Formula; Case; Theory; Remark; Bond cleavage energy at 0 K [eV]
gas-phase dissociation In(acac) → In + acac; acac: acetylacetonato; CCSD(T)//ωB97X-D3(BJ); not checked against measurements; 3.88
gas-phase dissociation CuCp(PH3) → Cu(PH3) + Cp; -; PBE0-D3(BJ)//ωB97X-D3(BJ); not checked against measurements; 3.48
gas-phase dissociation CF2=CFCH=CH2 → CH2CHCCF2 + F; parent molecule: 1,1,2-trifluoro-1,3-butadiene; PBE0-D3(BJ)//ωB97X-D3(BJ); not checked against measurements; 4.71
the gas-phase dissociation MgH(OMe) → Mg(OMe) + H; -; B2GP-PLYP-D3(BJ)//ωB97X-D3(BJ); not checked against measurements; 2.86
gas-phase dissociation CuCp(PMe3) → Cu(PMe3) + Cp; -; ωB97M-V//ωB97X-D3(BJ); not checked against measurements; 3.72
the gas-phase dissociation TiCl4(NCMe) → TiCl4 + MeCN; NCMe: acetonitrile; PBE0-D3(BJ)//ωB97X-D3(BJ); not checked against measurements; 0.40
SiHBr2 → SiBr2 + H (gas phase); -; ωB97M-V//ωB97X-D3(BJ); not checked against measurements; 1.89
gas-phase dissociation 1,2,4,5-C6H2F4 → C6H2F3 (SMILES Fc1[c]cc(F)c(F)c1) + F; parent molecule: 1,2,4,5-tetrafluorobenzene; ωB97M-V//ωB97X-D3(BJ); not checked against measurements; 5.41
gas-phase dissociation SnMeEt → SnMe + C2H5; -; CCSD(T)//ωB97X-D3(BJ); not checked against measurements; 2.20
gas-phase dissociation BMe2(OAc) → BMe(OAc) + CH3; -; PBE0-D3(BJ)//ωB97X-D3(BJ); not checked against measurements; 3.38
the gas-phase dissociation SiF2(OSiMe3) → SiF2 + OSiMe3; -; ωB97M-V//ωB97X-D3(BJ); not checked against measurements; 3.49
CH2BrI → CHBrI + H (gas phase); -; ωB97M-V//ωB97X-D3(BJ); not checked against measurements; 4.11
the gas-phase dissociation FeI(CO) → FeI + CO; -; ωB97M-V//ωB97X-D3(BJ); "not checked against measurements; a ground state's spin is unsure"; 1.70
gas-phase dissociation Ta(NEt)Cl3 → TaCl3 + NEt; -; r2SCAN-D4//ωB97X-D3(BJ); "not checked against measurements; a ground state's spin is unsure"; 6.04
splitting of CrS(g) into atomic chromium and atomic sulfur; -; ωB97M-V//ωB97X-D3(BJ); "not checked against measurements; spin-contaminated"; 3.11
MoO2I2 → MoOI2 + O (gas phase); -; r2SCAN-D4//ωB97X-D3(BJ); not checked against measurements; 6.34
the gas-phase dissociation SiCl2(SMe2) → SiCl2 + Me2S; -; r2SCAN-D4//ωB97X-D3(BJ); not checked against measurements; 0.84
gas-phase dissociation GaH2(NMe3) → GaH2 + NMe3; -; PBE0-D3(BJ)//ωB97X-D3(BJ); not checked against measurements; 0.91
the gas-phase dissociation WO(OH) → W(OH) + O; -; PBE0-D3(BJ)//ωB97X-D3(BJ); "not checked against measurements; a ground state's spin is unsure"; 7.72
HfCl3(OAc) → HfCl2(OAc) + Cl (gas phase); -; r2SCAN-D4//ωB97X-D3(BJ); not checked against measurements; 5.22
gas-phase dissociation GaMe2(NEtMe) → GaMe2 + NEtMe; -; r2SCAN-D4//ωB97X-D3(BJ); not checked against measurements; 3.15
gas-phase dissociation V(O)Me → VMe + O; -; r2SCAN-D4//ωB97X-D3(BJ); not checked against measurements; 6.58
gas-phase dissociation SiCpF3 → SiF3 + Cp; -; r2SCAN-D4//ωB97X-D3(BJ); not checked against measurements; 3.22
gas-phase dissociation HfCl3(dmp) → HfCl3 + dmp; dmp: 3-dimethylaminopropyl; r2SCAN-D4//ωB97X-D3(BJ); not checked against measurements; 3.88